Simulation summary

Butanethiol adsorbed on chlorinated monoclinic HfO2(-111), with 2.3 terminal Cl and 6.9 bridging Cl per nm² (1.31 nm² cell) was studied in HSE06-D3(BJ)//r²SCAN+rVV10 (remark: not checked against measurements; includes the strain of a crowded layer), where its adsorption energy of the intact molecule, negative when bound equals -0.65 eV.
3-hexyne adsorbed on NH2/NH-terminated amorphous Si3N4 (4.3 NH2/nm², 4.3 NH/nm²) (lateral cell area: 1.16 nm²) was studied in HSE06-D3(BJ)//r²SCAN+rVV10 (remark: not checked against measurements; one patch of a glass that a learned potential made; the slab has a lower form), where its adsorption energy of the intact molecule, negative when bound equals -0.83 eV.
Hexamethyldisilazane adsorbed on bare (0001) face of ruthenium (lateral cell area: 1.01 nm²) was studied in rev-vdW-DF2//r²SCAN+rVV10 (remark: this method missed its lab check on desorption), where its adsorption energy of the intact molecule, negative when bound equals -0.76 eV.
MoO2Cl2 adsorbed on amorphous WO3, OH coverage 4.1 nm⁻² (native WOx model) (lateral cell area: 1.46 nm²) was studied in rev-vdW-DF2//r²SCAN+rVV10 (remark: not checked against measurements; one patch of a glass that a learned potential made), where its adsorption energy of the intact molecule, negative when bound equals -0.54 eV.
Tetrakis(dimethylamido)hafnium adsorbed on a full inhibitor layer of ethanol (bound by EtOH + OH* → C2H5O* + H2O; 4.1 per nm²), less one molecule per cell, on a-TiO2 (4.1 OH/nm²) (lateral cell area: 1.46 nm²) was studied in optB88-vdW//r²SCAN+rVV10 (remark: not checked against measurements; one patch of a glass that a learned potential made), where its adsorption energy of the intact molecule, negative when bound equals -1.86 eV.
Within optB88-vdW//r²SCAN+rVV10, aniline adsorbed on bare C54-TiSi2(001) (1.57 nm² cell) (remark: not checked against measurements; includes a rearrangement of the surface; the slab has a lower form) is found to have an adsorption energy of the intact molecule, negative when bound of -1.71 eV.
Within r²SCAN+rVV10, MoCl5 adsorbed on a full inhibitor layer of pyrrole (bound by pyrrole → C4H4N* + ½ H2; 3.9 per nm²), less one molecule per cell, on bare TiN(100) (1.78 nm² cell) (remark: not checked against measurements) is found to have an adsorption energy of the intact molecule, negative when bound of -2.96 eV.
Within rev-vdW-DF2//r²SCAN+rVV10, HfI4 adsorbed on a full inhibitor layer of bis(dimethylamino)dimethylsilane (bound by SiMe2(NMe2)2 → SiC4H12N* + C2H6N*; 1.3 per nm²) on bare W(110) (1.48 nm² cell) (remark: not checked against measurements; it binds more strongly between the inhibitors) is found to have an adsorption energy of the intact molecule, negative when bound of -0.50 eV.
Tetrakis(dimethylamido)hafnium adsorbed on a full inhibitor layer of butanethiol (bound by BuSH → C4H9S* + ½ H2; 5.6 per nm²), less one molecule per cell, on bare Cu(110) (1.08 nm² cell) was studied in optB88-vdW//r²SCAN+rVV10 (remark: not checked against measurements), where its adsorption energy of the intact molecule, negative when bound equals -1.03 eV.
Within rev-vdW-DF2//r²SCAN+rVV10, MoO2Cl2 adsorbed on a full inhibitor layer of butanethiol (bound by BuSH + OH* → C4H9S* + H2O; 5.2 per nm²) on a-InGaZnO4 (6.9 OH/nm²) (lateral cell area: 1.16 nm²) (remark: not checked against measurements; one patch of a glass that a learned potential made; the slab has a lower form) is found to have an adsorption energy of the intact molecule, negative when bound of -0.36 eV.
1-hexene adsorbed on a-Al2O3 (7.2 OH/nm²) (lateral cell area: 1.11 nm²) was studied in ωB97M-V//r²SCAN+rVV10 (remark: not checked against measurements; one patch of a glass that a learned potential made; the slab has a lower form), where its adsorption energy of the intact molecule, negative when bound equals -0.78 eV.
Tris(tert-butoxy)(hydroxy)silane adsorbed on methylated amorphous SiO2 (a model of SiOCH), with 2.8 Si-CH3 and 1.4 OH per nm² (1.45 nm² cell) was studied in r²SCAN+rVV10 (remark: not checked against measurements; one patch of a glass that a learned potential made; the slab may have a lower form), where its adsorption energy of the intact molecule, negative when bound equals -1.09 eV.
Bis(dimethylamino)dimethylsilane adsorbed on amorphous MoO3 with 4.1 OH per nm² (a model of molybdenum's native oxide) (1.46 nm² cell) was studied in HSE06-D3(BJ)//r²SCAN+rVV10 (remark: not checked against measurements; an electron probably moves on adsorption; one patch of a glass that a learned potential made; the adsorbed molecule is an ion), where its adsorption energy of the intact molecule, negative when bound equals -0.89 eV.
(dimethylamino)trimethylsilane adsorbed on hydroxylated hexagonal La2O3(0001) (10.0 OH/nm²) (lateral cell area: 1.20 nm²) was studied in rev-vdW-DF2//r²SCAN+rVV10 (remark: not checked against measurements; the slab has a lower form; the surface has many forms, and lower ones may exist), where its adsorption energy of the intact molecule, negative when bound equals -0.67 eV.
Within optB88-vdW//r²SCAN+rVV10, butanethiol adsorbed on (2×1)-O/Mo(110) with 1/2 ML of O at 3-fold sites (lateral cell area: 1.12 nm²) (remark: not checked against measurements) is found to have an adsorption energy of the intact molecule, negative when bound of -1.40 eV.
Within r²SCAN+rVV10, tricarbonyl(trimethylenemethane)ruthenium adsorbed on a full inhibitor layer of (dimethylamino)trimethylsilane (bound by SiMe3(NMe2) + H* → SiC3H9* + C2H7N; 2.8 per nm²), less one molecule per cell, on Cu2O(100) with bridging OH at an areal density of 5.6/nm², standing in for copper's native oxide (lateral cell area: 1.43 nm²) (remark: not checked against measurements) is found to have an adsorption energy of the intact molecule, negative when bound of -0.77 eV.
MoO2Cl2 adsorbed on OH-functionalized 4H-SiC(0001) with one group on each top-layer Si atom (lateral cell area: 0.98 nm²) was studied in r²SCAN+rVV10 (remark: not checked against measurements; on the hexagonally stacked one of this polytype's two terraces), where its adsorption energy of the intact molecule, negative when bound equals -0.45 eV.